C_Si near the SiO2/4H-SiC polar-face interfaces (model 3) (SiO2 on Si-face 4H-SiC(0001), interface 1, 5.8 Å deep in the 4H-SiC, site with 4 C neighbours) was studied in HISS (remark: one site in one model; shallow levels aren't counted), where its stable charge across the gap of 4H-SiC equals 0.00 e.